Computed values

Crystal	Symmetry	Case	Theory	Remark	Result
ZrSiC2	P3m1	+3% uniaxial strain along [1-100], other dimensions held	GGA-PBE	without LO-TO splitting	highest Γ-point phonon frequency 806 cm-1
W₂S₃Se	P3̄m1	(0001) in-plane biaxial strain of +2.4%, no out-of-plane cell relaxation	GFN1-xTB (tight binding)	-	theoretical bandgap energy 1.07 eV
vacancy-ordered double perovskite PtRb₂Br₆	Fm3̄m	-	MACE-MPA-0 (machine-learned potential)	-	longitudinal wave speed cL in a polycrystal 2.156 km/s; transverse elastic wave velocity in the polycrystal 1.206 km/s; Debye temperature from elastic constants 121.3 K
L21 Pd₂MnSb	-	-	r²SCAN	-	compression modulus 131 GPa